First-principles data

Ta2Mo (001) (space group P4/nmm), 9.8 Å thick film by EAM (force field) → surface energy 2.3 J m⁻²
Ir2Zn2B (100) (space group P4/mbm), 8.5 Å thick film by r2SCAN → surface energy 2.5 J m⁻²
Rh2InP (100) (space group Pmmn), 7.1 Å thick film by HISS (remark: doubtful: it includes the strain energy of another functional's geometry) → surface energy 1.4 J m⁻²
Ca2Ni3CuSi2 (space group P3m1), (11-20) surface, 6.0 Å film by HSE06 (remark: doubtful: it includes the strain energy of another functional's geometry) → surface energy 1.4 J m⁻²
yttrium(III) telluride (Y2Te3) (space group Fddd), (010) surface plane, 12.1 Å thick film by HISS (remark: doubtful: it includes the strain energy of another functional's geometry) → surface energy 0.4 J m⁻²
SrLaAu3 (001) (space group Cmcm), 9.1 Å thick film by r2SCAN+rVV10 (remark: doubtful: it includes the strain energy of another functional's geometry) → surface energy 1.1 J m⁻²
half-Heusler GdPdBi (110), 4.7 Å thick film by r2SCAN → surface energy 1.0 J m⁻²
MgSc4Zr (101) (space group P4/mmm), 12.4 Å thick film by PET-MAD-S 1.6 (machine-learned potential) → surface energy 1.4 J m⁻²
BaIn2Ga (010) (space group Amm2), 10.1 Å thick film by PBEsol → surface energy 0.5 J m⁻²
Ge3SSeTe (010) (space group Cm), 7.9 Å thick film by PET-OMat-S (machine-learned potential) → surface energy 0.2 J m⁻²
V3W3Ge2 (10-10) (space group R32), 5.9 Å thick film by PBEsol → surface energy 2.9 J m⁻²
LiYCu2P2 (10-10) (space group P-3m1), 13.6 Å thick film by PBEsol → surface energy 1.7 J m⁻²
V3Ru5 (100) (space group Pbam), 5.2 Å thick film by MACE-MPA-0 (machine-learned potential) → surface energy 2.7 J m⁻²
Co3AgCu3 (11-20) (space group R3m), 3.8 Å thick film by PBEsol → surface energy 2.0 J m⁻²
BiIn3S6 (010) (space group P21/m), 7.7 Å thick film by PBEsol → surface energy 0.4 J m⁻²
La2CoPtO6 (010) (space group P21/c), 11.6 Å thick film by PET-OMat-S (machine-learned potential) → surface energy 1.1 J m⁻²